Calculated properties

alpha-cristobalite SiO2 (101) surface carrying 4.9 × 10¹⁴ single silanols/cm², band of the Si-O stretch of OH bonded to Si (mixed with the motion of the slab's own bonds; 3 modes per cell) at the reacting site after the step O-HfCl3* + HCOOH → O-HfCl2(O2CH)* + HCl (earlier: HfCl4 binds at O-H and loses Cl as HCl), lateral cell size 1.6 nm²
functional: r2SCAN+rVV10
remark: such values missed their lab check in r2SCAN+rVV10; the product may have lower forms
intensity-weighted band center in the harmonic approximation: 960 cm^-1
harmonic frequency ω of the deuterated analog (D for H): 947 cm^-1

β-Si3N4(0001) surface terminated with 6.0 NH2 and 6.0 NH per nm², band of the antisymmetric N-H stretch of weakly hydrogen-bonded NH2 bonded to Si (one mode per cell) at the reacting site after the step Ru(chd)(CO)3 → Ru(chd)(CO)2* + CO (chd = 1,3-cyclohexadiene), lateral cell size 1.5 nm²
functional: DFT (PBEsol)
remark: such values missed their lab check in r2SCAN+rVV10; the product may have lower forms
harmonic vibrational frequency: 3511 cm^-1